DFT results

We ran r²SCAN on neutral N in an interstitial position (N_i) in Pd-Ag compound PdAg (space group P-6m2, hexagonal) (calculated in a cell of 36 atoms) and found that its largest atomic shift in the host crystal is 0.127 Å.
When a neutral B self-interstitial (B_i) in Al2BAs3 (space group Imm2, orthorhombic) (calculated in a cell of 30 atoms) is calculated with r²SCAN, the largest atomic shift in the host crystal is 0.775 Å.
When a neutral Pb-on-Sn antisite in Pb3Sn2SSe4 (space group I4/mmm) (30-atom cell) is calculated with r²SCAN (remark: doubtful: the cells may differ in a second way, such as a distortion that only some of them made, so their differences needn't come from the stated change), the largest atomic shift in the host crystal is 0.171 Å.
When a neutral vacancy on the As sublattice (V_As) (next to 1 B) in Ga3B2As5 (space group Imm2, orthorhombic) (calculated in a cell of 50 atoms) is calculated with r²SCAN, the largest atomic shift in the host crystal is 0.575 Å.
When a neutral C self-interstitial (C_i) in Zr3CN2 (space group P-6m2, hexagonal) (calculated in a cell of 36 atoms) is calculated with r²SCAN, the largest atomic shift in the host crystal is 0.643 Å.
We ran r²SCAN on a neutral Sr interstitial in SrRh6SbAs3 (space group P-6m2) (33-atom cell) and found that its largest atomic shift in the host crystal is 1.239 Å.
We ran r²SCAN on a neutral Zn self-interstitial (Zn_i) in Rb2CaZn2Se4 (rubidium calcium zinc selenide) (space group C2/m, monoclinic) (calculated in a cell of 36 atoms) and found that its largest atomic shift in the host crystal is 0.261 Å.
When neutral H in an interstitial position (H_i) in Ga3InP3As (space group Amm2, orthorhombic) (calculated in a cell of 32 atoms) is calculated with r²SCAN, the largest atomic shift in the host crystal is 0.499 Å.
We ran r²SCAN on a neutral O interstitial in Rh3Cu (space group C2/m) (32-atom cell) and found that its largest atomic shift in the host crystal is 0.131 Å.
When neutral H in an interstitial position (H_i) in CaInAlF6 (calcium indium aluminum fluoride) (space group P312, trigonal) (calculated in a cell of 27 atoms) is calculated with HSE06, the largest atomic shift in the host crystal is 0.623 Å.
When a neutral O interstitial in Sr2Sb2O2S3 (space group C2/m) (27-atom cell) is calculated with HSE06, the largest atomic shift in the host crystal is 0.591 Å.
We ran r²SCAN on a neutral Rb self-interstitial (Rb_i) in RbNaAgSb (rubidium sodium silver antimonide) (space group P21/m, monoclinic) (calculated in a cell of 32 atoms) and found that its largest atomic shift in the host crystal is 3.874 Å.
We ran r²SCAN on a neutral Y interstitial in YCuZnAl2 (space group I4mm) (25-atom cell) and found that its largest atomic shift in the host crystal is 1.368 Å.
We ran r²SCAN on a neutral In vacancy (site 4 of 5) in Ba2AgIn7 (space group P-4m2) (30-atom cell) and found that its largest atomic shift in the host crystal is 2.425 Å.
We ran r²SCAN on neutral H in an interstitial position (H_i) in Nb-Mo-Mn compound Nb6Mo5Mn (space group Immm, orthorhombic) (calculated in a cell of 24 atoms) and found that its largest atomic shift in the host crystal is 0.123 Å.
When neutral H in an interstitial position (H_i) in Ti-Ta-Pt compound TiTa5Pt2 (space group P-4m2, tetragonal) (calculated in a cell of 32 atoms) is calculated with r²SCAN, the largest atomic shift in the host crystal is 0.090 Å.
We ran r²SCAN on a neutral P vacancy in Rb3LuP2O8 (space group P-3m1) (42-atom cell) and found that its largest atomic shift in the host crystal is 2.413 Å.
We ran r²SCAN on a neutral Li interstitial in YIn6GaN8 (space group P-42m) (32-atom cell) and found that its largest atomic shift in the host crystal is 0.130 Å.
We ran r²SCAN on a neutral Sn interstitial in Mg6Sn5Bi (space group C2/m) (24-atom cell) and found that its largest atomic shift in the host crystal is 0.807 Å.
We ran r²SCAN on a neutral Mn self-interstitial (Mn_i) in Na2CdMnCl6 (sodium cadmium manganese chloride) (space group R3, rhombohedral) (calculated in a cell of 30 atoms) and found that its largest atomic shift in the host crystal is 0.871 Å.
We ran PBEsol on a neutral Te self-interstitial (Te_i) in Ag3Te (silver telluride) (space group C2/m, monoclinic) (calculated in a cell of 32 atoms) and found that its largest atomic shift in the host crystal is 1.438 Å.
We ran r2SCAN+D3(BJ) on a neutral Ta self-interstitial (Ta_i) in TiHfTaSe6 (titanium hafnium tantalum selenide) (space group P3m1, trigonal) (calculated in a cell of 36 atoms) and found that its largest atomic shift in the host crystal is 2.942 Å.
We ran r²SCAN on neutral H in an interstitial position (H_i) in Ta-Ru-Zn compound Ta4Ru5Zn (space group P4/mmm, tetragonal) (calculated in a cell of 40 atoms) and found that its largest atomic shift in the host crystal is 0.206 Å.
We ran HSE06 on a neutral Hg antisite on the Mg site (Hg_Mg) in Hg2MgSTe2 (space group Cm, monoclinic) (calculated in a cell of 36 atoms) and found that its largest atomic shift in the host crystal is 0.072 Å.